With r2SCAN, we obtain for In5Sn4Bi2 (C2/m) a 5p-projected electron count per Sn site in the occupied bands of 2.3, a tin 5p band centre (filled states only, Fermi level at zero) of -3.09 eV, a 6s-projected electron count per Bi site in the occupied bands of 1.8, a bismuth 6s band centre (filled states only, Fermi level at zero) of -10.79 eV, a 6p-projected electron count per Bi site in the occupied bands of 3.1 and a bismuth 6p band centre (filled states only, Fermi level at zero) of -2.56 eV.
With r²SCAN+rVV10, we obtain for monoclinic Tl3Br5Cl (C2/m) a 6s-projected electron count per Tl site in the occupied bands of 1.5, a DOS-weighted average of E − E_VBM over occupied Tl 6s states of -4.44 eV, a 6p-projected electron count per Tl site in the occupied bands of 1.1, a 4p-projected electron count per Br site in the occupied bands of 5.3, a DOS-weighted average of E − E_VBM over occupied Br 4p states of -1.42 eV and a 3p-projected electron count per Cl site in the occupied bands of 5.4.
Calculations on tetragonal Mg6PdAu (I4/mmm) with r2SCAN yield a 4d-projected electron count per Pd site in the occupied bands of 9.7, a palladium 4d band centre (filled states only, Fermi level at zero) of -3.12 eV, a 5d-projected electron count per Au site in the occupied bands of 9.8 and a gold 5d band centre (filled states only, Fermi level at zero) of -5.32 eV.
With r2SCAN, we obtain for L21 Co2CrSi a 3d-projected electron count per Co site in the occupied bands of 7.9, a cobalt 3d band centre (filled states only, Fermi level at zero) of -2.30 eV, a 3d-projected electron count per Cr site in the occupied bands of 5.2, a chromium 3d band centre (filled states only, Fermi level at zero) of -2.11 eV, a 3p-projected electron count per Si site in the occupied bands of 3.1 and a silicon 3p band centre (filled states only, Fermi level at zero) of -4.74 eV.
Calculations on CaBe2Ge2-type SmNi2As2 with r2SCAN yield a 5d-projected electron count per Sm site in the occupied bands of 2.3, a 3d-projected electron count per Ni site in the occupied bands of 8.9, a nickel 3d band centre (filled states only, Fermi level at zero) of -2.22 eV, a 4s-projected electron count per As site in the occupied bands of 1.6, an arsenic 4s band centre (filled states only, Fermi level at zero) of -12.00 eV and a 4p-projected electron count per As site in the occupied bands of 3.7.
Calculations on monoclinic RbLiLaBr5 (C2/c) with r²SCAN+rVV10 yield a 4p-projected electron count per Rb site in the occupied bands of 6.0, a DOS-weighted average of E − E_VBM over occupied Rb 4p states of -8.77 eV, a 5d-projected electron count per La site in the occupied bands of 1.6, a 4f-projected electron count per La site in the occupied bands of 0.2, a DOS-weighted average of E − E_VBM over occupied La 4f states of -0.59 eV and a 4p-projected electron count per Br site in the occupied bands of 5.5.
With r2SCAN, we obtain for tetragonal Y4CoB14 (P4/mnc) a 4d-projected electron count per Y site in the occupied bands of 1.9, an yttrium 4d band centre (filled states only, Fermi level at zero) of -3.81 eV, a 3d-projected electron count per Co site in the occupied bands of 7.8, a cobalt 3d band centre (filled states only, Fermi level at zero) of -2.31 eV, a 2p-projected electron count per B site in the occupied bands of 2.5 and a boron 2p band centre (filled states only, Fermi level at zero) of -4.67 eV.
With r2SCAN, we obtain for hexagonal Ti3Nb3GeSi2 (P-62m) a 3d-projected electron count per Ti site in the occupied bands of 2.9, a titanium 3d band centre (filled states only, Fermi level at zero) of -2.10 eV, a 4d-projected electron count per Nb site in the occupied bands of 4.4, a niobium 4d band centre (filled states only, Fermi level at zero) of -2.34 eV, a 4s-projected electron count per Ge site in the occupied bands of 1.3 and a germanium 4s band centre (filled states only, Fermi level at zero) of -9.72 eV.
With r²SCAN+rVV10, we obtain for BaAgP (P-6m2) a 5p-projected electron count per Ba site in the occupied bands of 6.0, a DOS-weighted average of E − E_VBM over occupied Ba 5p states of -13.91 eV, a 4d-projected electron count per Ag site in the occupied bands of 9.8, a DOS-weighted average of E − E_VBM over occupied Ag 4d states of -5.39 eV, a 3p-projected electron count per P site in the occupied bands of 4.6 and a DOS-weighted average of E − E_VBM over occupied P 3p states of -2.54 eV.
With r2SCAN, we obtain for orthorhombic ScPdAl2 (Cmcm) a 3d-projected electron count per Sc site in the occupied bands of 1.8, a scandium 3d band centre (filled states only, Fermi level at zero) of -1.85 eV, a 4d-projected electron count per Pd site in the occupied bands of 9.3, a palladium 4d band centre (filled states only, Fermi level at zero) of -4.12 eV, a 3p-projected electron count per Al site in the occupied bands of 2.4 and an aluminum 3p band centre (filled states only, Fermi level at zero) of -2.99 eV.
With r2SCAN, we obtain for BaMgIrGa2 (P4/mmm) a 5p-projected electron count per Ba site in the occupied bands of 5.9, a barium 5p band centre (filled states only, Fermi level at zero) of -14.24 eV, a 5d-projected electron count per Ir site in the occupied bands of 8.2, an iridium 5d band centre (filled states only, Fermi level at zero) of -3.45 eV, a 4s-projected electron count per Ga site in the occupied bands of 1.4 and a gallium 4s band centre (filled states only, Fermi level at zero) of -6.64 eV.
With r2SCAN, we obtain for RbPaIrO6 (Imma) a 5d-projected electron count per Ir site in the occupied bands of 6.0, a DOS-weighted average of E − E_VBM over occupied Ir 5d states of -5.08 eV, a 2p-projected electron count per O site in the occupied bands of 4.7 and a DOS-weighted average of E − E_VBM over occupied O 2p states of -2.70 eV.
With r²SCAN+rVV10, we obtain for triclinic C13H15N3O2S (P-1) a 2p-projected electron count per C site in the occupied bands of 2.8, a DOS-weighted average of E − E_VBM over occupied C 2p states of -4.63 eV, a 1s-projected electron count per H site in the occupied bands of 0.7, a DOS-weighted average of E − E_VBM over occupied H 1s states of -5.21 eV, a 2p-projected electron count per O site in the occupied bands of 4.8 and a DOS-weighted average of E − E_VBM over occupied O 2p states of -3.66 eV.
Calculations on Cm (Fm-3m) with r2SCAN yield a Cm 6d orbital occupancy per atom of 2.2, a band center ε_6d − E_F of occupied Cm states of -1.18 eV, a Cm 5f orbital occupancy per atom of 7.1 and a band center ε_5f − E_F of occupied Cm states of -3.60 eV.
With r²SCAN+rVV10, we obtain for C9H12N2O7S (P-1) a 2p-projected electron count per N site in the occupied bands of 4.0, a DOS-weighted average of E − E_VBM over occupied N 2p states of -6.38 eV, a 3p-projected electron count per S site in the occupied bands of 1.5 and a DOS-weighted average of E − E_VBM over occupied S 3p states of -6.90 eV.
With r2SCAN, we obtain for orthorhombic Tl2U2O7 (Imma) a 6s-projected electron count per Tl site in the occupied bands of 1.8, a DOS-weighted average of E − E_VBM over occupied Tl 6s states of -2.59 eV, a 6p-projected electron count per Tl site in the occupied bands of 0.5, a DOS-weighted average of E − E_VBM over occupied Tl 6p states of -2.94 eV, a 6d-projected electron count per U site in the occupied bands of 1.7 and a DOS-weighted average of E − E_VBM over occupied U 6d states of -3.44 eV.
Calculations on tetragonal Sr2Au4GeSb3 (P-4m2) with r²SCAN+rVV10 yield a 5d-projected electron count per Au site in the occupied bands of 9.7, a gold 5d band centre (filled states only, Fermi level at zero) of -5.14 eV, a 4s-projected electron count per Ge site in the occupied bands of 1.8, a germanium 4s band centre (filled states only, Fermi level at zero) of -8.00 eV, a 4p-projected electron count per Ge site in the occupied bands of 3.0 and a germanium 4p band centre (filled states only, Fermi level at zero) of -3.26 eV.
With r2SCAN, we obtain for tetragonal Sr2MgCu3Ge4 (P-4m2) a 3d-projected electron count per Cu site in the occupied bands of 9.7, a copper 3d band centre (filled states only, Fermi level at zero) of -3.17 eV, a 4s-projected electron count per Ge site in the occupied bands of 1.6, a germanium 4s band centre (filled states only, Fermi level at zero) of -8.26 eV, a 4p-projected electron count per Ge site in the occupied bands of 3.5 and a germanium 4p band centre (filled states only, Fermi level at zero) of -2.44 eV.
With r2SCAN, we obtain for tetragonal Sr5In4Ga (P4/mmm) a 4p-projected electron count per Ga site in the occupied bands of 2.6 and a gallium 4p band centre (filled states only, Fermi level at zero) of -1.11 eV.
With r²SCAN+rVV10, we obtain for orthorhombic LaYC (Pmmn) a 5d-projected electron count per La site in the occupied bands of 2.1, a lanthanum 5d band centre (filled states only, Fermi level at zero) of -1.52 eV, a 4f-projected electron count per La site in the occupied bands of 0.2, a lanthanum 4f band centre (filled states only, Fermi level at zero) of -1.45 eV, a 4d-projected electron count per Y site in the occupied bands of 1.8 and a 2p-projected electron count per C site in the occupied bands of 3.3.
Calculations on C8H22MnSi2 (P-1) with r²SCAN+rVV10 yield a 3d-projected electron count per Mn site in the occupied bands of 5.3, a DOS-weighted average of E − E_VBM over occupied Mn 3d states of -1.93 eV, a 3p-projected electron count per Si site in the occupied bands of 1.9, a 2p-projected electron count per C site in the occupied bands of 3.7, a DOS-weighted average of E − E_VBM over occupied C 2p states of -4.35 eV and a 1s-projected electron count per H site in the occupied bands of 0.6.
Calculations on monoclinic CaZn2(AsO4)2·4H2O (Pc) with r2SCAN yield a 3d-projected electron count per Zn site in the occupied bands of 9.9, a DOS-weighted average of E − E_VBM over occupied Zn 3d states of -3.71 eV, a 1s-projected electron count per H site in the occupied bands of 0.4, a DOS-weighted average of E − E_VBM over occupied H 1s states of -6.37 eV, a 4s-projected electron count per As site in the occupied bands of 0.5 and a DOS-weighted average of E − E_VBM over occupied As 4s states of -8.30 eV.
Calculations on tetragonal Sr2Au4AlGe3 (P-4m2) with r2SCAN yield a 4p-projected electron count per Ge site in the occupied bands of 3.3 and a germanium 4p band centre (filled states only, Fermi level at zero) of -3.22 eV.
With r²SCAN+U, we obtain for hexagonal Ba3NiIr2O9 (P63/mmc) a 5p-projected electron count per Ba site in the occupied bands of 5.9, a barium 5p band centre (filled states only, Fermi level at zero) of -11.85 eV, a 3d-projected electron count per Ni site in the occupied bands of 8.1, a nickel 3d band centre (filled states only, Fermi level at zero) of -4.09 eV, a 5d-projected electron count per Ir site in the occupied bands of 6.4 and an iridium 5d band centre (filled states only, Fermi level at zero) of -4.64 eV.
With r2SCAN, we obtain for Cs2Li14Pb3O14 (Immm) a 5p-projected electron count per Cs site in the occupied bands of 5.9, a DOS-weighted average of E − E_VBM over occupied Cs 5p states of -7.10 eV, a 6s-projected electron count per Pb site in the occupied bands of 1.0, a DOS-weighted average of E − E_VBM over occupied Pb 6s states of -6.37 eV, a 6p-projected electron count per Pb site in the occupied bands of 1.0 and a DOS-weighted average of E − E_VBM over occupied Pb 6p states of -2.77 eV.
With r²SCAN+rVV10, we obtain for hexagonal GdErH2Br4 (P-6m2) a 4p-projected electron count per Br site in the occupied bands of 5.3 and a DOS-weighted average of E − E_VBM over occupied Br 4p states of -2.14 eV.
With r2SCAN, we obtain for RbNaSiF6 (P312) a 4p-projected electron count per Rb site in the occupied bands of 6.0, a DOS-weighted average of E − E_VBM over occupied Rb 4p states of -6.40 eV, a 3p-projected electron count per Si site in the occupied bands of 0.6, a DOS-weighted average of E − E_VBM over occupied Si 3p states of -3.70 eV, a 2p-projected electron count per F site in the occupied bands of 5.7 and a DOS-weighted average of E − E_VBM over occupied F 2p states of -1.62 eV.
Calculations on tetragonal CuAg2Au (P4mm) with r2SCAN yield a 3d-projected electron count per Cu site in the occupied bands of 9.8, a copper 3d band centre (filled states only, Fermi level at zero) of -2.52 eV, a 4d-projected electron count per Ag site in the occupied bands of 9.9, a silver 4d band centre (filled states only, Fermi level at zero) of -4.83 eV, a 5d-projected electron count per Au site in the occupied bands of 9.8 and a gold 5d band centre (filled states only, Fermi level at zero) of -4.65 eV.
Calculations on monoclinic RbV2PS10 (Pc) with r²SCAN+rVV10 yield a 4p-projected electron count per Rb site in the occupied bands of 6.0, a DOS-weighted average of E − E_VBM over occupied Rb 4p states of -10.58 eV, a 3d-projected electron count per V site in the occupied bands of 3.8, a DOS-weighted average of E − E_VBM over occupied V 3d states of -2.08 eV, a 3p-projected electron count per P site in the occupied bands of 2.8 and a 3p-projected electron count per S site in the occupied bands of 4.4.
Calculations on orthorhombic Sr6P3O (Cmc21) with r²SCAN+rVV10 yield a 3p-projected electron count per P site in the occupied bands of 4.9, a phosphorus 3p band centre (filled states only, Fermi level at zero) of -2.60 eV, a 2p-projected electron count per O site in the occupied bands of 5.4 and an oxygen 2p band centre (filled states only, Fermi level at zero) of -4.34 eV.
With r2SCAN, we obtain for tetragonal Mn2Fe4GeSi (P-4m2) a 3d-projected electron count per Mn site in the occupied bands of 5.9, a manganese 3d band centre (filled states only, Fermi level at zero) of -2.42 eV, a 3d-projected electron count per Fe site in the occupied bands of 6.8, an iron 3d band centre (filled states only, Fermi level at zero) of -2.54 eV, a 4s-projected electron count per Ge site in the occupied bands of 1.4 and a germanium 4s band centre (filled states only, Fermi level at zero) of -10.11 eV.
Calculations on tetragonal MgHf3Pd4 (P4/mmm) with r2SCAN yield a 5d-projected electron count per Hf site in the occupied bands of 2.9, a hafnium 5d band centre (filled states only, Fermi level at zero) of -2.87 eV, a 4d-projected electron count per Pd site in the occupied bands of 9.2 and a palladium 4d band centre (filled states only, Fermi level at zero) of -3.96 eV.